Computed values

| crystal | system | functional | remark | infrared intensity (per cell, summed over both in-plane directions) [km/mol] |
|---|---|---|---|---|
| a-SiO2 surface at a coverage of 4.1 OH/nm² | band of the Hf-O stretch of OH bonded to Hf (mixed with the motion of the slab's own bonds; the higher in wavenumber of 2 such; one mode per cell) at the reacting site before the step O-H* + O-Hf(OH)3* → (O)2Hf(OH)2* + H2O (earlier: HfCl4 binds at O-H and loses Cl as HCl, then H2O replaces the grafted group's Cl with OH, releasing HCl (three times)), 1.5 nm² surface cell | PBEsol | not checked against measurements; one small patch, and a learned potential made the glass; less sure, as it couples to atoms that were held; rough, from few k-points | 41 |